{"compound": "10H-zinc sulphide", "system": "[11-20]–[1-100] shear strain: +1.5%", "method": "DFT-PBEsol", "electron effective mass m* [m_e]": 0.17, "experimental value": "unstrained ZnS (phase not stated): electron mass 0.27 m_e (300 K, zincblende and wurtzite not distinguished)"}